DFT results

Within r2SCAN, V_O with 2 added H near the a-HfO2/a-SiO2 interface (a-HfO2 side of interface 1, d = 2.7 Å) (remark: one site in one model; a metastable level in HSE06; the same calculation in HSE06 missed its lab check) is found to have an E_t − E_v (+1/0), a-HfO2 of 1.88 eV.

substitutional Hf on an Al site near the amorphous HfO2/amorphous Al2O3 interface (within a-Al2O3, 1.1 Å beyond interface 1, first shell of 5 O) was studied in HSE06 (remark: one site in one model; the glass itself may hold the carrier; not converged with the cell's size; this method missed its lab check), where its E_t − E_v (+1/-1), a-HfO2 equals 4.87 eV, its depth of the (+1/-1) defect level below the conduction band edge of amorphous HfO2 equals 0.69 eV, its E_t − E_v (+1/-1), a-Al2O3 equals 4.98 eV and its depth of the (+1/-1) defect level below the conduction band edge of amorphous Al2O3 equals 0.46 eV.

Within HSE06+D3(BJ), an O vacancy near the interface of a-HfO2 on ML MoS2 (within a-HfO2, 6.1 Å beyond interface 2, first shell of 3 Hf) (remark: one site in one model; one charge is only metastable; not converged with the cell's size; a lower structure may be missing; this method missed its lab check) is found to have an E_t − E_v (+2/0), a-HfO2 of 4.22 eV and a depth of the (+2/0) defect level below the conduction band edge of amorphous HfO2 of 1.33 eV.